Simulation summary

## MoH2Cp adsorbed on Mo(321)
RPBE//rev-vdW-DF2 results
remark: the same calculation in rev-vdW-DF2 missed its lab check
energy of formation from Mo(s), CH4(g) and H2(g): 4.76 eV

## cyclo[CH2CH2CHCHCH2CHCHCH] adsorbed on Rh(211)
optB88-vdW//rev-vdW-DF2 results
remark: the same calculation in rev-vdW-DF2 missed its lab check
formation energy w.r.t. CH4(g) + H2(g): 5.61 eV

## CH2CH2OH adsorbed on Ru(0001) precovered with 1.9 (EtCp) per nm², 1.59 nm² cell
RPBE//rev-vdW-DF2 results
remark: the same calculation in rev-vdW-DF2 missed its lab check on clean surfaces
formation energy E_f with respect to gaseous CH4, H2O and H2: 2.85 eV

## substitutional N at the O site in low-density amorphous InGaZnO4 (ρ = 5.24 g/cm³), O site originally coordinated by two Ga (1.84, 1.84 Å) and one Zn (2.04 Å), Fermi level at the CBM, referenced to ½N2 and ½O2
r2SCAN results
remark: a learned potential made the glass; not checked against measurements, and a related check on crystals missed; a single hole may be bound too weakly; one site in one model
defect formation energy, q = 0: 4.32 eV

## CCC adsorbed on Al/Rh-terminated RhAl(110)
r2SCAN+rVV10//rev-vdW-DF2 results
remark: the same calculation in rev-vdW-DF2 missed its lab check
formation energy w.r.t. CH4(g) + H2(g): 7.07 eV

## CCHCHCHC adsorbed on Al-terminated γ-TiAl(110)
RPBE//rev-vdW-DF2 results
remark: the same calculation in rev-vdW-DF2 missed its lab check
formation energy w.r.t. CH4(g) + H2(g): 6.49 eV

## adsorbed CH3N on Al/Sc-terminated Al3Sc(111)
rev-vdW-DF2 results
remark: this method missed its lab check
formation energy E_f with respect to gaseous CH4, NH3 and H2: -0.31 eV

## CCC adsorbed on the Si-terminated C54 TiSi2(111) surface
optB88-vdW//rev-vdW-DF2 results
remark: the same calculation in rev-vdW-DF2 missed its lab check; the surface itself rearranges
formation energy w.r.t. CH4(g) + H2(g): 4.92 eV

## CH3CH2C(O)CHCCC/Ir(211) adsorption system
rev-vdW-DF2 results
remark: this method missed its lab check
formation energy E_f with respect to gaseous CH4, H2O and H2: 6.53 eV

## CH3C(CH)CH3 bound to the (001) face of β-Mo2N terminated by both molybdenum and nitrogen
RPBE//rev-vdW-DF2 results
remark: the same calculation in rev-vdW-DF2 missed its lab check; some starts fell apart, so it may be short-lived
formation energy w.r.t. CH4(g) + H2(g): 3.94 eV